Computed values

crystal, theory, binding energy (BE) [eV]
three-coordinate F next to Y in the HfO₂ layer of a HfO₂ (2 nm)/SiO₂ (1.17 nm) gate stack, HSE, 0.541